Simulation summary

crystal, space group, system, functional, theoretical energy gap [eV], experimental value
AuScSSe, P3m1, -, PBE, 0.00, -
B2 MgSc(110), No. 221, 12.6 Å thick, r2SCAN+rVV10, 0.00, -
ZrTiN(100), No. 31, 7.9 Å thick, PBE, 0.00, -
gallium nitride, -, "thin (10-10)-oriented layer, ~14 Å thick", r2SCAN, 2.03, -
ordered GeS0.2Te0.8, No. 8, -, HSE06@PBE, 0.87, -
GaAlNP, P3m1, "(11-20) surface, 5.3 Å film", HSE06, 2.00, -
ScAlN2, P3m1, "(11-20) surface, 6.7 Å film", PBE, 2.20, -
ZrTiO4, -, "(001) film, about 8 Å thick ({001} on the underlying tetragonal axes)", HSE06, 3.95, -
GaAl2As3, No. 119, -, r2SCAN, 1.71, -
ordered Cd0.5Hg0.5Te, No. 123, -, r2SCAN, 0.00, -
rutile hafnium oxide(001), -, 19.4 Å thick, r2SCAN, 4.33, bulk HfO2 (phase not stated): band gap = 6.0 eV
Rb2LiInCl6, No. 166, -, HSE06@PBE, 4.76, -
SrZn2Ag(110), No. 123, 4.9 Å thick, RPBE, 0.00, -
brookite titanium dioxide, No. 61, -, rSCAN, 2.70, band gap = 3.2 eV (brookite)
NaCl-type cesium chloride, -, -, PBE, 4.85, CsCl (Pm-3m): band gap = 8.3 eV
InGaSb2, P3m1, "(11-20) surface, 8.9 Å film", PBEsol, 0.93, "bulk Ga0.5In0.5Sb (alloy, F-43m): band gap = 0.34 eV"
TaW, -, "thin (100)-oriented layer, t ≈ 11 Å, outermost W atoms replaced with Ru", PBEsol, 0.00, -
ZnSn2O5, Cmcm, -, PBEsol, 0.90, -
c-boron nitride(110), -, 7.7 Å thick, HSE06@PBE, 3.93, "bulk BN (zincblende, F-43m): band gap = 6.4 eV (300 K, indirect)"
ZnHgSTe, No. 156, -, HSE06, 0.63, -
calcium tungstate, No. 141, -, PBEsol+U, 4.40, -
TiSn3O8, R-3, -, HSE06, 3.58, -
Mg2ZnO3, I4/mmm, "(001) surface, 6.3 Å film", PBE, 2.12, -
PtNiAl2, P4/mmm, "(110) surface, 8.4 Å film", revPBE, 0.00, -